Computed values

C6H24B2CrN2 (C2/c, no. 15) | r2SCAN+rVV10 | V_zz at the N nucleus -7.32 ×10²¹ V/m² | N-site field-gradient asymmetry parameter 0.06 | N NQCC (absolute value) 3.62 MHz | highest N NQR frequency 2.77 MHz | V_zz at the Cr nucleus 1.94 ×10²¹ V/m² | Cr-site field-gradient asymmetry parameter 0.55